First-principles data

Ag(100)|MgO|NiO|MgO at −0.3% strain by our DFT code (r2SCAN) -> Φ 2.80 eV, E_order 140 meV, thin-film stress 1.63 N/m, work of separation W_sep 0.604 J/m2
Ag(100)|NiO|NiO at −0.6% strain by VASP (PBE+U) -> Φ 3.53 eV, E_order 45.2 meV, work of separation W_sep 0.429 J/m2
Mo(100)/CaO/MnO stack under 0.5% compressive strain by PBE+U -> Φ 2.62 eV, E_order 15.6 meV, thin-film stress -7.46 N/m, work of separation W_sep 1.56 J/m2